DFT results

- amorphous InGaZnO4, O atom (bonded to 2 In and 2 Zn; 3.46 Å from the defect) at interstitial H (charge -1; as a hydroxyl; nearest metals Ga at 2.5 Å, In at 2.6 Å, Zn at 2.8 Å, Zn at 2.9 Å and In at 3.1 Å): r2SCAN (remark: such values missed their lab check; a learned potential made the glass; it may ionize in a larger cell; metals trap two of the electrons, and in HSE06 such forms are almost never as stable as charge +1) quadrupole coupling C_Q of ¹⁷O -2.75 MHz, field-gradient asymmetry η 0.86